Simulation summary

Within PBEsol+D3, AlGa3Se4F4 in P3m1 is found to have an E_f of -1.52 eV atom⁻¹.

Cs2RbNbSe3Te in Cm was studied in DFT-r2SCAN, where its E_f equals -1.27 eV atom⁻¹.

Within DFT-PBEsol, Nb2Pt3 in I4/mmm is found to have an E_f of -0.64 eV atom⁻¹.

Within SCAN+rVV10, Cs2AcLaSe4 in P2/m is found to have an E_f of -2.05 eV atom⁻¹.

ordered CdS0.2Te0.8 in I-4 was studied in BEEF-vdW, where its E_f equals -0.49 eV atom⁻¹.

Within WC, SrCaPt2Ga4 in Amm2 (remark: doubtful: it includes the strain energy of another functional's geometry) is found to have an E_f of -0.76 eV atom⁻¹.

CuYTe2 in R3m was studied in DFT-r2SCAN, where its E_f equals -0.80 eV atom⁻¹.

Within DFT-PBEsol, Be3ZnO4 in I-42m is found to have an E_f of -2.42 eV atom⁻¹.

Within DFT-PBEsol, MgZr3O in Pm-3m is found to have an E_f of -1.11 eV atom⁻¹.

Within vdW-DF3-opt2, HfTiAu in P4/nmm is found to have an E_f of -0.41 eV atom⁻¹.

Within optB88-vdW, K2SbBr5 in C2 (remark: doubtful: it includes the strain energy of another functional's geometry) is found to have an E_f of -1.44 eV atom⁻¹.

1:2 ordered perovskite barium calcium tantalate was studied in DFT-PBEsol, where its E_f equals -3.14 eV atom⁻¹.

YScIn2N4 in P4mm was studied in MACE-MPA-0 (machine-learned potential), where its E_f equals -0.74 eV atom⁻¹.

Within DFT-PBEsol, Zn3S2Se in Immm is found to have an E_f of -0.50 eV atom⁻¹.

K2Na2PbO4 in C2/m was studied in SCAN (remark: doubtful: it includes the strain energy of another functional's geometry), where its E_f equals -1.43 eV atom⁻¹.

K2Pt3Se4 in Fmmm was studied in DFT-PBEsol, where its E_f equals -0.63 eV atom⁻¹.